Calculations on a sheet of YHSe2 in P21/m (1 layer) with rVV10 yield a cleavage energy of 0.32 J m-2.

Calculations on a substitutional Si impurity at the Sb site in orthorhombic Sr2CdAsSb in Cmc21 (1 in 6) with LDA (remark: doubtful: it includes the strain energy of another functional's geometry) yield an energy of substitution of 1.81 eV.

With r²SCAN, we obtain for a substitutional La impurity at the Sr site in tetragonal Sr2CoMoO6 in I4/m (1 in 6) (remark: not the ground state) an energy of substitution of -1.44 eV.

With mBEEF, we obtain for a (010)-oriented surface of monoclinic AcCN2F in P21/m (6.2 Å film) (remark: doubtful: it includes the strain energy of another functional's geometry) a γ_surf of 0.65 J m-2.

With r²SCAN, we obtain for a (001)-oriented surface of orthorhombic CaMgGe in Pnma (8.3 Å film) an EA of 2.40 eV.

With r²SCAN, we obtain for neutral antisite Mg on the Pt sublattice (next to 8 Mg and 6 Pt) in tetragonal Mg5IrPt4 in P4/mmm (40-atom cell) a largest host-atom relaxation distance of 0.119 angstrom.

Calculations on a (101)-oriented surface of tetragonal Rh5Ni4 in I4/mmm (6.6 Å film) with r²SCAN yield a computed band gap of 0.00 eV.

Calculations on monoclinic CdHgMg4S4Se2 in Pm with GLLB-SC yield a conduction-band effective mass of 0.21 m_0.